G0W0@r2SCAN, with spin-orbit coupling where it matters, at 300 K run on periclase (MgO) finished: hole DOS effective mass (G0W0) = 3.54 m_e
G0W0@r2SCAN, with spin-orbit coupling where it matters, at 300 K run on Al5As3S3 (space group Cm), start: r²SCAN, carriers: holes finished: hole DOS effective mass (G0W0) = 0.70 m_e
G0W0@r2SCAN, with spin-orbit coupling where it matters, at 300 K run on Ga2SbP (space group I-42d) finished: hole DOS effective mass (G0W0) = 0.37 m_e
G0W0@r2SCAN, with spin-orbit coupling where it matters, at 300 K run on lanthanum yttrium sulfide (LaY3S6) (space group P21/m) finished: hole DOS effective mass (G0W0) = 0.90 m_e
G0W0@r2SCAN, with spin-orbit coupling where it matters, at 300 K run on Be2TeSe (space group P-4m2) finished: hole DOS effective mass (G0W0) = 0.37 m_e
G0W0@r2SCAN, with spin-orbit coupling where it matters, at 300 K run on silver zinc tin sulfide (Ag2ZnSnS4) (space group I-42m) finished: hole DOS effective mass (G0W0) = 1.30 m_e
G0W0@r2SCAN, with spin-orbit coupling where it matters, at 300 K run on InCdAsS (space group R3m) finished: hole DOS effective mass (G0W0) = 0.35 m_e
G0W0@r2SCAN, with spin-orbit coupling where it matters, at 300 K run on Mg2SeS (space group R-3m) finished: hole DOS effective mass (G0W0) = 0.99 m_e
G0W0@r2SCAN, with spin-orbit coupling where it matters, at 300 K run on In3GaN4 (space group Cm) finished: hole DOS effective mass (G0W0) = 1.34 m_e
G0W0@r2SCAN, with spin-orbit coupling where it matters, at 300 K run on calcium zinc nitride (CaZn2N2) (space group P-3m1) finished: hole DOS effective mass (G0W0) = 1.46 m_e
G0W0@r2SCAN, with spin-orbit coupling where it matters, at 300 K run on orthorhombic Sr2Si (space group Pnma) finished: hole DOS effective mass (G0W0) = 1.59 m_e
G0W0@r2SCAN, with spin-orbit coupling where it matters, at 300 K run on indium aluminum nitride (InAlN2) (space group Pna21) finished: hole DOS effective mass (G0W0) = 2.61 m_e
G0W0@r2SCAN, with spin-orbit coupling where it matters, at 300 K run on LiCaBi intermetallic (space group Pnma) finished: hole DOS effective mass (G0W0) = 0.20 m_e
G0W0@r2SCAN, with spin-orbit coupling where it matters, at 300 K run on Pb2MoO5 (space group C2/m) finished: hole DOS effective mass (G0W0) = 4.51 m_e
G0W0@r2SCAN, with spin-orbit coupling where it matters, at 300 K run on orthorhombic Sr2Ge (space group Pnma) finished: hole DOS effective mass (G0W0) = 1.38 m_e